Calculated properties

AlB5N4P2 in No. 38, at a pressure of 4.5 GPa | PBE+D3(BJ) (remark: doubtful) | hole mass (harmonic mean over directions): 0.488 m_e
BN in No. 42, uniaxial strain ε = -3% along [010] | DFT-PBEsol | hole mass (harmonic mean over directions): 0.923 m_e
TaSbO5 in No. 107 | DFT-PBEsol (remark: doubtful) | hole mass (harmonic mean over directions): 1.455 m_e
R-Nb2O5, +2% strain along [100], no Poisson relaxation | DFT-PBEsol | hole mass (harmonic mean over directions): 1.977 m_e | energy relative to the unstrained cell: 4.722 meV/atom | uniaxial stress, positive in tension: 5.647 GPa